When the WPt(001) surface (Pmma, orthorhombic) (slab thickness = 15.0 Å) is calculated with rev-vdW-DF2, the theoretical band gap is 0.0 eV.
When the (11-20) surface of CuPt-ordered Ga2PAs (R3m) (3.9 Å film) is calculated with PBE, the ionisation energy is 5.4 eV.
We ran SevenNet-l3i5 (machine-learned potential) on a N-on-O substitution in B1 magnesium oxide (1 out of 27) and found that its ΔE_sub is 5.2 eV.
We ran HSE06@PBE on the (010) surface of MgCd3S4 (P21/m) (7.6 Å film) and found that its conduction band minimum below the vacuum level is 4.4 eV.
When neutral interstitial Cu in PbBi2Te4 (R3m, rhombohedral) (28-atom supercell) is calculated with LDA, the theoretical electronic gap between occupied and empty levels is 0.000 eV.
When ordered Hf0.5Zr0.5N (P4/mmm, tetragonal) is calculated with AM05, the N(E) within ~0.4 eV of EF is 0.315 states/eV per atom.
When the LiAg2(0001) surface (P-3m1, trigonal) (slab thickness = 20.6 Å) is calculated with r2SCAN (remark: doubtful: it includes the strain energy of another functional's geometry), the specific surface energy is 0.7 J/m².
When LuAP (R3c, rhombohedral) is calculated with PBE, the a is 5.235 angstrom, the c lattice constant is 13.04 angstrom, the density ρ is 8.049 g/cm3, the mean nearest-neighbour distance is 1.949 angstrom and the average bond length from Lu to its 6 closest atoms is 2.262 angstrom. Measurements on LuAlO3 (Pnma) find a density of 8.4 g/cm³ (298 K, Ce-activated).
We ran r2SCAN+rVV10 on a Ta-on-Ti substitution (site 1 of 2) in WTi3O8 (Cmmm, orthorhombic) (1 out of 6) and found that its N(E) within ~0.4 eV of EF is 0.483 states/eV per atom.
When GaAlO3 (R-3, rhombohedral) is calculated with LDA, the ΔHf is -2.9 eV per atom.
We ran r2SCAN on an As-on-Sn substitution in ordered Sn0.125Ge0.625Si0.25 (P3m1, trigonal) (1 out of 4) and found that its ΔE_sub is 0.1 eV.
When ordered Sn0.625Si0.375 (P-43m, cubic) is calculated with PBEsol, the Voigt–Reuss–Hill shear modulus is 32.46 GPa, the VRH Young's modulus is 81.48 GPa, the maximum phonon frequency at Γ (simulation cell) is 332.2 cm-1 and the mixing energy relative to Si and Sn in the Fd-3m structure is 131.3 meV per atom.
We ran PBE on the HfTi2N3(10-10) surface (P-3m1, trigonal) (slab thickness = 10.7 Å) and found that its specific surface energy is 2.5 J/m².
We ran PBEsol on the ordered Cd0.25Hg0.25Zn0.5S(010) surface (Cm, monoclinic) (slab thickness = 9.9 Å) and found that its specific surface energy is 0.3 J/m².
We ran r2SCAN on TaPt3 (Pmmn, orthorhombic) and found that its N(E) within ~0.4 eV of EF is 0.504 states/eV per atom.
We ran PBE+D3 on Janus SnSSe (P3m1, trigonal) and found that its theoretical minimum direct band gap is 1.310 eV.